Calculated properties

According to r2SCAN on r2SCAN+rVV10 geometries, an unsupported (111) nanosheet comprising 6 cationic layers of m-ZrO2 (P21/c) (unpassivated slab, 1 Ti in place of Zr per 49 Å² in-plane cell, dopants in the surface cation plane) (remark: not checked against measurements) has a solution energy (taking up rutile TiO2 and giving off monoclinic ZrO2) of 0.078 eV per Ti and a change on doping in the vacuum-level step (face near the dopants minus far face) of 0.31 eV.

At the r2SCAN on r2SCAN+rVV10 geometries level, a free-standing (111) film of 6 cation layers cut from monoclinic (P21/c) HfO2 (bare, doped with 1 Ti for Hf per 49 Å² cell, dopants in the second cation layer) (remark: not checked against measurements) shows a solution energy (taking up rutile TiO2 and giving off monoclinic HfO2) of 0.163 eV per Ti and a change on doping in the vacuum-level step (face near the dopants minus far face) of 0.13 eV.